MgMnGa4Se8 (P-4)
functional: r2SCAN+rVV10 and HSE06
high-frequency relative permittivity: 6.00
ionic dielectric constant ε_ion: 2.80
refr. index: 2.45
linear birefringence: 0.042
electronic zero-frequency reflectivity R(0): 0.177
electronic dipole polarizability: 51.9 Å³ per formula unit